Calculated properties

[r²SCAN + harmonic transition-state theory] RhAl (space group Pm-3m, no. 221), O_i migration (remark: not checked against measurements; most of the impurity would be trapped at vacancies, so a measured diffusivity would be lower): log10 of the diffusivity in m²/s (100 °C) = -11.4, log10 of the diffusivity in m²/s (400 °C) = -9.3, log10 of the diffusivity in m²/s (800 °C) = -8.3, activation energy of diffusion (Arrhenius slope at 400 °C) = 0.36 eV, log10 of the diffusion prefactor D0 in m²/s (400 °C) = -6.6
[r²SCAN+rVV10] glassy SiO2 of low density, one CH4 molecule, static structure, most stable location in one simulation box, center-to-nearest-atom distance in undisturbed glass: 3.2 Å, shortest contact: H···O 2.68 Å (remark: the glass is a bond-switching model): harmonic wavenumber of the guest with the glass held still (13th highest mode) = 120 cm-1, harmonic wavenumber of the guest with the glass held still (14th highest mode) = 90 cm-1, harmonic wavenumber of the guest with the glass held still (15th highest mode) = 80 cm-1
[PBEsol on r²SCAN+rVV10 geometries] free-standing (-111) slab of monoclinic (P21/c) ZrO2 with 3 cation layers, nothing adsorbed on either face (remark: not checked against measurements): surface energy (mean of both faces) = 1.08 J/m², energy relative to the bulk monoclinic (P21/c) phase = 500.4 meV per cation, magnitude of the difference between its faces' vacuum levels = 0.00 eV
[ωB97M-V/SMD//B3LYP-D4] the fifth intermediate in the aqueous cleavage of the Si-N bond of Si(NH2)2F-NHSiH3 (a cluster model of silicon nitride) by acid hydrolysis with H3O⁺, 3 further explicit waters, etchant at 1 mol/L, associative path; at this point: adduct: Si-N Wiberg bond order (bond to the leaving group) = 0.45, intrinsic atomic orbital charge on the central Si = 1.82 e, intrinsic atomic orbital charge on the leaving N = -0.93 e